Computed values

| Crystal | Symmetry | Method | Result |
|---|---|---|---|
| tetragonal Sr₂MgRh₃Zn₄ | #115 | r2SCAN | computed energy gap 0.00 eV |
| Sc5Rh4Pd | P4/mmm | r2SCAN | optical absorption per unit volume of a small spherical particle in water between 400 and 700 nm 24 μm²/μm³; optical absorption per unit volume of a small spherical particle in water between 700 and 1350 nm 6.2 μm²/μm³ |
| monoclinic La₂RuGa | #11 | r2SCAN | optical absorption per unit volume of a small spherical particle in water between 400 and 700 nm 14 μm²/μm³; optical absorption per unit volume of a small spherical particle in water between 700 and 1350 nm 4.8 μm²/μm³ |
| tetragonal Ni₄CBi₂ | #139 | r2SCAN | λ_dip (reflectance) 410 nm; reflectance at the dip 47 % |
| CoCu3Ga6 | P3m1 | r2SCAN | plasma frequency ωp 5.11 eV; square root of the mean-square Fermi velocity 7.96 ×10⁵ m/s; product of electrical resistivity ρ and carrier mean free path λ 16.3 ×10⁻¹⁶ Ω m²; lowest plasma frequency ωp 2.96 eV; Drude plasma energy (maximum over directions) 5.90 eV; ρλ along the most favorable axis 12.5 ×10⁻¹⁶ Ω m² |
| tetragonal Sc₅HfAg₄ | #123 | r2SCAN | ε2 at 3 eV excluding the intraband (Drude) term 8.7; ε2 at 5 eV excluding the intraband (Drude) term 5.7 |
| orthorhombic Ba₂SrGe₆ | #71 | r2SCAN | bulk modulus B 36 GPa |
| triclinic C₁₀H₉N₃O₂S | #2 | HSE06 | computed energy gap 3.88 eV |
| orthorhombic hafnium(IV) oxide | #18 | r2SCAN | electron effective mass along a 0.59 m_0; me* along b 0.86 m_0; c-axis electron effective mass 1.6 m_0 |
| tetragonal Y₂Rh₄Ga₃Al | #115 | r2SCAN | spectral width of the hyperbolic regime 0.00 eV; mean imaginary dielectric constant ε₂ due to interband transitions at wavelengths of 800 to 2500 nm 39 |
| cubic LaZn₃Ti₄O₁₂ | #204 | r2SCAN+U | shortest Ti–O bond length 1.98 Å; shortest Zn–O bond length 2.03 Å; shortest La–O bond length 2.64 Å |
| monoclinic ordered Ba₀.₅Sr₀.₅O₂ | #12 | r2SCAN | bulk modulus under hydrostatic loading 42.2 GPa |